formula, symmetry, case, functional, remark, result
MgCd2ZnTe4, R3m, -, MACE-MPA-0 (machine-learned potential), -, volume 34.4 Å³ per atom
MgZn2S3, No. 119, pressurized to 1 GPa, GGA-PBEsol, -, volume 20.0 Å³ per atom
Sr2Mn2OSe2F2, No. 139, -, r²SCAN, -, volume 18.0 Å³ per atom
AlGa3O4, No. 1, -, GGA-PBEsol, doubtful, hole mass (harmonic mean over directions) 0.737 m_e
Ba3HfSn2O9, No. 164, -, r²SCAN, without LO-TO splitting, top optical phonon 783 cm⁻¹
Ga2AlBN4, No. 111, "(001) biaxial strain, ε = +1.5%", GGA-PBEsol, -, "energy relative to the unstrained cell 4.416 meV/atom; mean in-plane stress, positive in tension 4.958 GPa"
Mo2NiGa, F-43m, -, r²SCAN, without LO-TO splitting, top optical phonon 235 cm⁻¹
Ga3AlBP5, Imm2, -, GGA-PBEsol, -, volume 18.3 Å³ per atom
CaCsSCl, No. 160, -, rVV10, -, calculated smallest direct gap 2.859 eV
TaNbTe2, No. 189, -, MACE-MPA-0 (machine-learned potential), doubtful: it relaxed to a cell whose proportions differ from the given one's by over 8%, shear modulus (Hill average) 58.40 GPa; Young's modulus (Hill average) 155.1 GPa; highest zone-centre vibration of the computed cell 179.8 cm⁻¹; Poisson's ratio (Hill average) 0.328; longitudinal speed of sound in a polycrystal 4.636 km/s; transverse speed of sound in a polycrystal 2.348 km/s
TlScF6, No. 148, pressurized to 5 GPa, MACE-MPA-0 (machine-learned potential), without LO-TO splitting, top optical phonon 571 cm⁻¹
MgZrZn, No. 129, "(001) biaxial strain, ε = +3.6%", LDA, -, volume 18.8 Å³ per atom
LaZnGaAl2, No. 44, -, MS2, doubtful: it includes the strain energy of another functional's geometry, energy of formation -0.48 eV per atom
Mg2Co3In, No. 65, -, PET-OMat-S (machine-learned potential), -, volume 14.4 Å³ per atom
HgPb2I4, No. 12, -, rev-vdW-DF2, -, transverse speed of sound in a polycrystal 0.765 km/s; elastic Debye temperature 69.18 K
TeO3, No. 167, "(0001) biaxial strain, ε = +2.4%", LDA, -, calculated smallest direct gap 1.601 eV